CoY7S5 (Cmcm, No. 63) / r²SCAN / states at the Fermi level per eV per atom of its element (Y 4d): 0.56 / states at the Fermi level per eV per atom of its element (Co 3d): 0.37 / states at the Fermi level per eV per atom of its element (S 3p): 0.065
ZnPtTi (Cmcm, No. 63) / r²SCAN / states at the Fermi level per eV per atom of its element (Ti 3d): 0.89 / states at the Fermi level per eV per atom of its element (Pt 5d): 0.13 / states at the Fermi level per eV per atom of its element (Zn 3d): 0.009